| Formula | System | Theory | Remark | Mean polar displacement of Mg along a [Å] | Mean polar displacement of Mg along b [Å] | Mean polar displacement of Mg along c [Å] | Ionic polarization from formal charges [μC/cm²] |
|---|---|---|---|---|---|---|---|
| 16-formula-unit rock-salt MgO supercell with 1 Al_Mg and 1 N_O | lowest arrangement found, stress-free, space group I4mm, pseudocubic axes a ≤ b ≤ c | r²SCAN+rVV10 | not checked against measurements; includes local shifts around the defects | 0.008 | 0.000 | 0.000 | 0.6 |